Within r2SCAN, hexagonal ThTe (P63/mmc, #194) is found to have a decomposition energy (negative if stable) of 8 meV atom⁻¹ and a N(EF) of 0.63 per eV per atom.
trigonal Li3LuAs2 (P-3m1, #164) was studied in r2SCAN, where its decomposition energy (negative if stable) equals 4 meV atom⁻¹.
Within r2SCAN, tetragonal Lu2Au3Hg (P4mm, #99) is found to have a decomposition energy (negative if stable) of 0 meV atom⁻¹ and a N(EF) of 0.23 per eV per atom.
tetragonal ScTi2AlC (P4/mbm, #127) was studied in r2SCAN+rVV10, where its decomposition energy (negative if stable) equals 34 meV atom⁻¹ and its N(EF) equals 0.66 per eV per atom.
α-OsP4 was studied in r2SCAN, where its decomposition energy (negative if stable) equals 17 meV atom⁻¹.
cubic Sc2RuPd (Fm-3m, #225) was studied in r2SCAN, where its decomposition energy (negative if stable) equals 44 meV atom⁻¹ and its N(EF) equals 0.32 per eV per atom.
Within r2SCAN, rhombohedral ZrP (R3m, #160) is found to have a decomposition energy (negative if stable) of 47 meV atom⁻¹ and a N(EF) of 0.22 per eV per atom.
triclinic AgHg(CO3)F (P1, #1) was studied in r2SCAN, where its decomposition energy (negative if stable) equals 48 meV atom⁻¹.
monoclinic NaOH·H2O (Cc, #9) was studied in r2SCAN, where its decomposition energy (negative if stable) equals 11 meV atom⁻¹.
Within r2SCAN, tetragonal LaAuGa (I41md, #109) is found to have a decomposition energy (negative if stable) of 23 meV atom⁻¹ and a N(EF) of 0.87 per eV per atom.
Within r2SCAN, monoclinic NaAsF6 (Cm, #8) is found to have a decomposition energy (negative if stable) of 22 meV atom⁻¹.
Within r2SCAN, orthorhombic CaIn2Sn2 (Cmmm, #65) is found to have a decomposition energy (negative if stable) of 67 meV atom⁻¹ and a N(EF) of 0.39 per eV per atom.
orthorhombic SrSbS2Cl (Pnma, #62) was studied in r2SCAN+rVV10, where its decomposition energy (negative if stable) equals 39 meV atom⁻¹.
tetragonal Pd8Pt11Zn5 (P4/mmm, #123) was studied in r2SCAN, where its decomposition energy (negative if stable) equals 16 meV atom⁻¹ and its N(EF) equals 0.83 per eV per atom.
Within r2SCAN, tetragonal HfZrCu (I4mm, #107) is found to have a decomposition energy (negative if stable) of -2 meV atom⁻¹ and a N(EF) of 0.48 per eV per atom.
NO2ClF2 (P-1) was studied in r2SCAN+D4, where its decomposition energy (negative if stable) equals 32 meV atom⁻¹.
Within r2SCAN, rhombohedral Pd3CdPbS2 (R-3m, #166) is found to have a decomposition energy (negative if stable) of 42 meV atom⁻¹ and a N(EF) of 0.24 per eV per atom.
LiTiPd2 (I4/mmm) was studied in r2SCAN, where its decomposition energy (negative if stable) equals 15 meV atom⁻¹ and its N(EF) equals 0.55 per eV per atom.
Within r2SCAN, tetragonal LuPt2CdSb2 (P-4m2, #115) is found to have a decomposition energy (negative if stable) of 46 meV atom⁻¹ and a N(EF) of 0.32 per eV per atom.
cubic LiMg (Fd-3m, #227) was studied in r2SCAN, where its decomposition energy (negative if stable) equals 23 meV atom⁻¹ and its N(EF) equals 0.34 per eV per atom.
Within r2SCAN+rVV10, BaI2 (Pmn21) is found to have a decomposition energy (negative if stable) of 50 meV atom⁻¹.
Within r2SCAN, orthorhombic K4ZnBeO4 (I222, #23) is found to have a decomposition energy (negative if stable) of 48 meV atom⁻¹.
Within r2SCAN+rVV10, monoclinic Ba5Hf5Ge2S19 (P21, #4) is found to have a decomposition energy (negative if stable) of 28 meV atom⁻¹.
trigonal NaTi2CO2 (P-3m1, #164) was studied in r2SCAN, where its decomposition energy (negative if stable) equals -34 meV atom⁻¹ and its N(EF) equals 0.21 per eV per atom.